Calculated properties

K₂Li₂SSe (space group P4mm) | PET-MAD-S 1.6 (machine-learned potential) | bulk modulus B0: 27 GPa
Pb₃CdS₂Se₂ (space group R3̄m) | DFT (PBEsol) | bulk modulus B0: 62 GPa
HfNbN2 (space group Pmm2) | PET-MAD-S 1.6 (machine-learned potential) | bulk modulus B0: 263 GPa
intermetallic Ir₂CuZn (space group P4mm) | DFT (PBEsol) | bulk modulus B0: 220 GPa
VMoSi₄ (vanadium molybdenum silicide) (space group C2/m) | PET-OMat-S (machine-learned potential) | bulk modulus B0: 186 GPa
Zn₂Ge₂P₃Bi (space group C2) | PET-OMAD-S (machine-learned potential) | bulk modulus B0: 67 GPa
Na₂LiOCl (space group P4/mmm) | DFT (PBEsol) | bulk modulus B0: 41 GPa
silver aluminum sulfide (space group R3̄m) | DFT (PBEsol) | bulk modulus B0: 78 GPa
Sr₃SnSe₄ (strontium tin selenide) (space group Cmmm) | PET-OMAD-S (machine-learned potential) | bulk modulus B0: 46 GPa
La₄Se₃SAt₄ (space group Cm) | rVV10 | bulk modulus B0: 26 GPa
Al₄Si₃GeP₄ (space group Cm) | DFT (PBEsol) | bulk modulus B0: 85 GPa
cadmium diphosphide (space group Pna2₁) | DFT (r2SCAN) | bulk modulus B0: 63 GPa
SrRuZn (space group P-6m2) | DFT (PBEsol) | bulk modulus B0: 59 GPa
LiNaMoO4 (space group I-4) | SevenNet-0 (machine-learned potential) | bulk modulus B0: 27 GPa
Ga₃BP₄ (space group P4̄m2) | DFT (PBEsol) | bulk modulus B0: 100 GPa
CaMgSn (space group P4/nmm) | DFT (r2SCAN) | bulk modulus B0: 43 GPa
Hf2RuNi (space group P4/mmm) | PET-OMat-S (machine-learned potential) | bulk modulus B0: 167 GPa
Ta₄VC₂N₃ (space group P3m1) | SevenNet-0 (machine-learned potential) | bulk modulus B0: 273 GPa
intermetallic MgTi₂Rh₃ (space group P4/mmm) | DFT (PBEsol) | bulk modulus B0: 163 GPa
W₂SiP (space group P4mm) | HSEsol | bulk modulus B0: 274 GPa
Ra₂LaSbO₆ (space group R3̄) | DFT (PBEsol) | bulk modulus B0: 126 GPa
Ga₂AlPSb₂ (space group Imm2) | DFT (r2SCAN) | bulk modulus B0: 63 GPa
Au3Ag2 (space group C2/m) | DFT (PBEsol) | bulk modulus B0: 151 GPa
Ba4SSe3 (space group R-3m) | PET-MAD-S 1.6 (machine-learned potential) | bulk modulus B0: 41 GPa